Crystal & Space group & Theory & Result \\
\hline
La2FeInO6 & P21/c & r²SCAN+U & mean Bader charge on lanthanum atoms 2.15 e; mean Bader charge on iron atoms 1.92 e; mean Bader charge on indium atoms 1.92 e; mean Bader charge on oxygen atoms -1.36 e \\
orthorhombic Ti₄Zn₃Al & #47 & r2SCAN & mean Bader charge on titanium atoms 0.95 e; mean Bader charge on zinc atoms -1.08 e; mean Bader charge on aluminum atoms -0.58 e \\
rhombohedral Tl₂FeRhO₆ & #146 & r²SCAN+U & mean Bader charge on thallium atoms 1.56 e; mean Bader charge on iron atoms 1.93 e; mean Bader charge on rhodium atoms 1.45 e; mean Bader charge on oxygen atoms -1.08 e \\
Sc2W3Ge4 & P21/c & r2SCAN & mean Bader charge on scandium atoms 1.52 e; mean Bader charge on tungsten atoms 0.22 e; mean Bader charge on germanium atoms -0.92 e \\
triclinic C₁₂H₁₁Cl₂HgNOS & #2 & r²SCAN+rVV10 & mean Bader charge on nitrogen atoms -0.71 e; mean Bader charge on hydrogen atoms 0.08 e; mean Bader charge on mercury atoms 0.89 e; mean Bader charge on carbon atoms 0.03 e; mean Bader charge on oxygen atoms -0.64 e; mean Bader charge on sulfur atoms 0.20 e \\
orthorhombic BaMg₂Au₃ & #63 & r2SCAN & mean Bader charge on barium atoms 1.36 e; mean Bader charge on magnesium atoms 1.54 e; mean Bader charge on gold atoms -1.48 e \\
monoclinic Tl₂Ni₃F₈ & #12 & r²SCAN+U & mean Bader charge on thallium atoms 0.88 e; mean Bader charge on nickel atoms 1.48 e; mean Bader charge on fluorine atoms -0.78 e \\
hexagonal CaAuAs & #194 & r2SCAN & mean Bader charge on calcium atoms 1.48 e; mean Bader charge on gold atoms -0.74 e; mean Bader charge on arsenic atoms -0.74 e \\